Computed values

| Formula | Case | Method | Remark | Log10 of the rate constant in cm³ molecule⁻¹ s⁻¹ (100 °C, high-pressure limit) | Log10 of the rate constant in cm³ molecule⁻¹ s⁻¹ (200 °C, high-pressure limit) | Log10 of the rate constant in cm³ molecule⁻¹ s⁻¹ (300 °C, high-pressure limit) | Log10 of the rate constant in cm³ molecule⁻¹ s⁻¹ (400 °C, high-pressure limit) |
|---|---|---|---|---|---|---|---|
| protolytic elimination of HBr from WBr₅ + HCOOH to form W(HCOO)Br₄ in the gas phase | - | transition-state theory with Eckart tunneling on PW6B95-D3(BJ)//ωB97X-D3(BJ) | the same calculation in ωB97M-V missed its lab check on rates; strong spin-orbit coupling is left out | -16.5 | -16.1 | -15.8 | -15.5 |
| the gas-phase reaction Mo(cyclo[CH2CHCHCHCHCHCH])(CO)2 + Si(NH2)(OSiH3)3 → MoH(NHSi(OSiH3)3)(cyclo[CH2CHCHCHCHCHCH])(CO)2 | second reactant: a molecular model of an amino group on oxide; surface modeled: silicon oxynitride | transition-state theory with Eckart tunneling on PBE0-D3(BJ)//ωB97X-D3(BJ) | not checked against measurements | -17.9 | -17.8 | -17.7 | -17.7 |